Computed values

With r²SCAN, we obtain for a (101)-oriented surface of tetragonal Mg4Au5Al in P4/mmm, #123 (slab thickness = 12.7 Å) a workfunction of 3.88 eV.
With HSE, we obtain for Ga substituting for Zn in Ca2Ag5Zn2 in P4/mmm (1 in 8) a substitution energy E_sub of -0.34 eV.
Calculations on tetragonal Ag4Cu3 in I4mm, #107 with HSE yield an electronic DOS in a window of about ±0.2 eV centered on the Fermi energy of 0.235 states/eV per atom.
With EAM (force field), we obtain for tetragonal Ag9Cu in P4/mmm, #123 a cell volume per atom of 16.6 Å^3/atom.
With PET-MAD-S 1.6 (machine-learned potential), we obtain for neutral V_Si in tetragonal Nb2PtSi2 in P4/mbm, #127 (relative to the pure elements, supercell of 30 atoms) a formation energy of 1.71 eV.
With r2SCAN-L, we obtain for monoclinic Sb8Se3 in C2/m, #12 a theoretical band-gap energy of 0.00 eV.
Calculations on orthorhombic La2AuAl7 in C222, #21 with GGA-PBEsol yield a length of lattice vector a of 6.084 Å, a lattice constant b of 6.096 Å and a lattice parameter c of 11.03 Å.
Calculations on neutral Ba_i in trigonal BaScIrO6 in P312, #149 (supercell of 27 atoms) with HISS yield a net spin magnetization integrated over the cell of 8 μB and a largest atomic spin magnetic moment of 1.393 μB.